According to PBEsol, Ba3Y (P4/mmm) has a formation energy from the elements of 0.16 eV atom⁻¹.
At the r²SCAN+D3(BJ) level, ordered CsRb0.5K0.5ClF (P2/m) shows a formation energy from the elements of -2.49 eV atom⁻¹.
At the HSE06 level, ordered AlP0.75As0.25 (Pmm2) shows a formation energy from the elements of -0.70 eV atom⁻¹.
At the PET-OMAD-S (machine-learned potential) level, Ti4PdInC2 (P-6m2) shows a formation energy from the elements of -0.76 eV atom⁻¹.
According to PET-OMAD-S (machine-learned potential), ordered HgS0.4Te0.6 (I-4m2) has a formation energy from the elements of -0.14 eV atom⁻¹.
At the LDA level, delafossite AgAlO2 (R-3m) shows a formation energy from the elements of -2.26 eV atom⁻¹.
According to r²SCAN, HfCuRhIn (F-43m) has a formation energy from the elements of -0.50 eV atom⁻¹.
According to HSE06, Ca3Ti2O7 (I4/mmm) has a formation energy from the elements of -3.24 eV atom⁻¹. When Ca3Ti2O7 (Cmc21) is measured, the formation enthalpy is -3999.1 kJ/mol (298 K).